When a Cl atom (bonded to 3 Ru of the surface; one of 2 alike) of reacted SiCl4 (split into Cl2Si (on O and Ru) and 2 × Cl (on Ru)) on (2×2)-O_hcp/Ru(0001) at θ_O = 0.25 (surface concentration Γ = 0.99 nm⁻²) is calculated with r2SCAN on r2SCAN+rVV10 geometries (remark: other products may be lower), the Bader charge of Cl (ground state) is -0.41 e, the Bader charge of Cl (with the core hole, counting its charge) is 0.01 e and the adsorbate's gain of Bader electrons with the core hole (which overstates the charge transfer) is 0.64.

When a Cl atom (bonded to Si of the surface) of reacted AlCl3 (split into AlCl2F (with F from the slab, on F) and Cl (on Si)) on Si(100)-(2×1), with one F on each dimer atom (coverage 0.85 per nm²) is calculated with r2SCAN on r2SCAN+rVV10 geometries (remark: other products may be lower), the Bader charge of Cl (ground state) is -0.74 e, the Bader charge of Cl (with the core hole, counting its charge) is -0.03 e and the adsorbate's gain of Bader electrons with the core hole (which overstates the charge transfer) is 0.26.

We ran r2SCAN on r2SCAN+rVV10 geometries on a Cl atom (in Cl3Hf; bonded to Hf; accepting an H bond from O; Cl-Hf 2.40 Å; one of 2 alike) of the adsorbed product of the step O-H* + HfCl4 → O-HfCl3* + HCl on hydroxyl-covered (0001) face of alpha-Al2O3 bearing 15.3 bridged OH groups per square nanometre (surface concentration Γ = 0.73 nm⁻²) (remark: the product may have lower forms) and found that its Bader charge of Cl (ground state) is -0.67 e, its Bader charge of Cl (with the core hole, counting its charge) is 0.07 e, its adsorbate's gain of Bader electrons with the core hole (which overstates the charge transfer) is 0.18 and its range of the initial-state Cl 2p3/2 shifts over the like atoms (highest less lowest) is 0.13 eV.

When a Cl atom (bonded to Nb; Cl-Nb 2.26 Å) of intact adsorbed NbCl5 on silanol-terminated SiO2 (α-cristobalite, (101) face) with 4.9 single ≡Si–OH sites per nm² (surface concentration Γ = 0.61 nm⁻²) is calculated with r2SCAN on r2SCAN+rVV10 geometries, the Bader charge of Cl (ground state) is -0.43 e, the Bader charge of Cl (with the core hole, counting its charge) is 0.13 e and the adsorbate's gain of Bader electrons with the core hole (which overstates the charge transfer) is 0.11.

We ran r2SCAN on r2SCAN+rVV10 geometries on a Cl atom (in Cl3Hf; bonded to Hf) of the adsorbed product of the step HfCl4 → HfCl3* + Cl* on uncovered (110) face of molybdenum (surface concentration Γ = 0.89 nm⁻²) (remark: the product may have lower forms; a charge-transfer final state, so the main line may lie higher) and found that its Bader charge of Cl (with the core hole, counting its charge) is 0.02 e and its adsorbate's gain of Bader electrons with the core hole (which overstates the charge transfer) is 0.76.

We ran r2SCAN on r2SCAN+rVV10 geometries on a Cl atom (in ClF, which has no bond to the surface; bonded to F) of reacted ClF3 (split into ClF (with no bond to the surface) and 2 × F (on Hf)) on amorphous HfO2 with 6.7 OH per nm² (coverage 0.84 per nm²) (remark: one small patch, and a learned potential made the glass; other products may be lower) and found that its Bader charge of Cl (ground state) is 0.36 e.

We ran r2SCAN on r2SCAN+rVV10 geometries on a Cl atom (bonded to Si; one of 2 alike) of intact adsorbed SiHCl3 on clean amorphous InGaZnO4 (surface concentration Γ = 0.86 nm⁻²) (remark: one small patch, and a learned potential made the glass; partly dissociated, with a bond stretched by over 18%; at best metastable, as a reacted form is lower) and found that its Bader charge of Cl (ground state) is -0.71 e, its Bader charge of Cl (with the core hole, counting its charge) is 0.04 e, its adsorbate's gain of Bader electrons with the core hole (which overstates the charge transfer) is 0.20 and its range of the initial-state Cl 2p3/2 shifts over the like atoms (highest less lowest) is 0.32 eV.